DFT (r2SCAN) predicts that CoPd₄In₃ in P2/m, No. 10 ((001) biaxial strain, ε = +1.6%) has a magnetization M of 0.00 μB per atom.
r²SCAN+D3(BJ) predicts that Hf2VSe4Te2 in C2/m has a DOS near EF (about ±0.2 eV) of 0.658 states/eV per atom.
DFT (r2SCAN) gives Mo2Ge in P-31m a volume per atom of 18.6 A^3/atom.
DFT (r2SCAN) gives Au₉In₃Bi₂Sb in R3, No. 146 (at a pressure of 8 GPa) a unit-cell parameter a of 7.877 Å, a unit-cell edge length c of 17.70 Å, a ρ_calc of 13.91 g/cm³, an average nearest-neighbor distance of 2.724 Å, a shortest In–X distance (X in the first shell) of 2.714 Å and a relative change in volume ΔV/V0 of -7.871 %.